## HoInRh in P-62m
r²SCAN results
states at the Fermi level per eV per atom of its element (Ho 5d): 0.60
states at the Fermi level per eV per atom of its element (Rh 4d): 0.42
states at the Fermi level per eV per atom of its element (In 5s): 0.038
states at the Fermi level per eV per atom of its element (In 5p): 0.53

## Cl4Mo in P-31m
r2SCAN+U+rVV10 shifted to the HSE06 gap results
refractive index at long wavelengths: 2.15
electronic permittivity: 4.62
refractive index at 589 nm: 2.26
birefringence at long wavelengths: 0.028
birefringence at 589 nm: 0.139
onset of direct absorption at 1 per μm: 1.71 eV

## Au2BiSb3 in R-3
r2SCAN+rVV10 results
quadrupole coupling size (Sb): 27.7 MHz
highest NQR line (Sb): 7.61 MHz

## K2MgNp3O12 in P-1, Np-237 Mossbauer data
r²SCAN results
mean isomer shift against NpAl2: -73 mm/s